First-principles data

| compound | system | method | remark | electronic energy change of the reaction, ΔE [eV] | Gibbs free energy of reaction at 200 °C and 1 bar partial pressure of each gas [eV] | Gibbs free energy of reaction at 300 °C and 1 bar partial pressure of each gas [eV] | Gibbs free energy of reaction at 400 °C and 1 bar partial pressure of each gas [eV] |
|---|---|---|---|---|---|---|---|
| reaction MoH2Cp2(g) + 2 SiH4(g) → MoSi2(s) + CpH(g) + 3/2 C2H4(g) + C2H2(g) + 3 H2(g) | - | optB88-vdW//rev-vdW-DF2 | this method missed its lab check, putting depositions too far uphill | 0.72 | -1.62 | -2.11 | -2.60 |
| reaction Ni(tmeda)Cl2(g) + 8/3 SiH3CH3(g) → NiSi2(s) + tmeda(g) + 2/3 SiHCl3(g) + 4/3 C2H4(g) + 5 H2(g) | tmeda: tetramethylethylenediamine | r2SCAN+rVV10//rev-vdW-DF2 | this method missed its lab check, putting depositions too far uphill | 1.09 | -1.85 | -2.36 | -2.87 |
| reaction Ru(acac)2(CO)2(g) + 2 Al(CH3)3(g) → Ru(s) + 2 Al(acac)(CH3)2(g) + CH3CCH(g) + HCHO(g) + 1/2 O2(g) | acac: acetylacetonate | optB88-vdW//rev-vdW-DF2 | this method missed its lab check, putting depositions too far uphill | 0.61 | -0.33 | -0.50 | -0.68 |
| reaction Ni(CH2CHCH2)Cp(g) + 16 N2O(g) → Ni(s) + 8 CO2(g) + 5 H2(g) + 16 N2(g) | - | r2SCAN+rVV10//rev-vdW-DF2 | this method missed its lab check, putting depositions too far uphill | -38.67 | -48.07 | -49.72 | -51.40 |
| the reaction HfI4(g) + 1/2 Si2Cl6(g) + 7/2 H2(g) → HfSi(s) + 3 HCl(g) + 4 HI(g) | - | optB88-vdW//rev-vdW-DF2 | this method missed its lab check, putting depositions too far uphill | 6.04 | 4.54 | 4.25 | 3.96 |
| reaction WF6(g) + 3 chd(g) → W(s) + 3 C6H6(g) + 6 HF(g) | chd: 1,3-cyclohexadiene | RPBE//rev-vdW-DF2 | this method missed its lab check, putting depositions too far uphill | 1.69 | -1.72 | -2.38 | -3.05 |
| reaction 3/2 ScCp2Cl(g) + 11/2 SiH2I2(g) → ScSi(s) + 1/2 ScCl3(g) + 2 SiHI3(g) + 5/2 SiI2(g) + 15/2 C2H2(g) + 9/2 H2(g) | - | optB88-vdW//rev-vdW-DF2 | this method missed its lab check, putting depositions too far uphill | 20.99 | 12.81 | 11.30 | 9.77 |
| the reaction TiCpCl3(g) + 7 SiH3Cl(g) → TiSi2(s) + CpH(g) + 5 SiCl2(g) + 10 H2(g) | - | rev-vdW-DF2 | this method missed its lab check, putting depositions too far uphill | 7.07 | 1.82 | 0.85 | -0.14 |